First-principles data

SnCa₂SrH₂ [Cmcm]
functional: r2SCAN meta-GGA
magnitude of e²qQ/h at the Ca site: 2.94 MHz
highest NQR transition frequency for Ca: 0.627 MHz
electric field gradient V_zz at Sn: -8.03 ×10²¹ V/m²
EFG asymmetry (Sn): 0.43
electric field gradient V_zz at H: 0.066 ×10²¹ V/m²
EFG asymmetry (H): 0.97

Cd₃Au₂Y₃ [P-62m]
functional: r2SCAN meta-GGA
reflectivity (450 nm): 52 %
reflectivity (550 nm): 54 %
reflectivity (633 nm): 64 %
reflectivity (650 nm): 66 %

C₂₆H₃₂N₂NiO₂S₄ [P-1]
functional: r2SCAN+rVV10
band-gap shift per unit pressure: -15.7 meV/GPa
theoretical derivative of the band gap with respect to ln V: 0.17 eV
theoretical volume deformation potential of the minimum direct band gap: 0.14 eV
bulk modulus (K): 10.6 GPa

CsRb3O2 [Pn-3m]
functional: HSE06 hybrid DFT
theoretical smallest valence-to-conduction band separation at the same k-point: 2.67 eV
theoretical energy gap including spin-orbit interaction: 2.65 eV